{"formula": "cubic Rb2O(111)/hexagonal WSe2(0001) heterojunction", "xc": "r²SCAN+rVV10 with HSE06 band edges", "hole barrier from Rb2O into WSe2 [eV]": 0.359, "electron barrier from WSe2 into Rb2O [eV]": 1.69}
{"formula": "zinc-blende BN(100)/monoclinic In2Ge2O7(010) heterojunction", "xc": "r²SCAN+rVV10 with HSE06 band edges", "hole barrier from BN into In2Ge2O7 [eV]": 2.46, "electron barrier from In2Ge2O7 into BN [eV]": 4.38}